Computed values

step HCHO* → CH2* + O* on p-cymene-precovered Ru(0001) (0.6 p-cymene/nm²), 1.59 nm² cell, cymene: p-cymene by harmonic transition-state theory on rev-vdW-DF2 (remark: this method missed its lab check on clean surfaces' barriers; any barrier to entering the layer is left out) => log10 of the reaction probability per collision from the gas (300 °C, if the layer doesn't block it) -0.1